Compound  System  Functional  Remark  Result
the reaction Co(EtCp)2(g) + 5 CH3CH(CH3)OH(g) → Co(s) + 5 CH3C(CH3)O(g) + 7 C2H4(g)  -  optB88-vdW//rev-vdW-DF2  this method missed its lab check, putting depositions too far uphill  electronic reaction energy 5.17 eV; reaction free energy with each gas at 1 bar (200 °C) -0.69 eV; reaction free energy with each gas at 1 bar (300 °C) -1.76 eV; reaction free energy with each gas at 1 bar (400 °C) -2.82 eV
hydroxylated α-cristobalite SiO2(101) (4.9 OH/nm², as single silanols) with 0.6 HCl/nm² added  recoil ejection of H2O from the surface, 0.7042 eV recoil of H2O as a whole along the outward surface normal, no covalent bonds to the surface, O 0.34 Å below the highest atom, 1.63 nm² cell, 0 K, single trajectory  r²SCAN molecular dynamics  may be off, as the trajectory didn't conserve energy well  largest displacement in the slab (as the H2O comes clear) 0.23 Å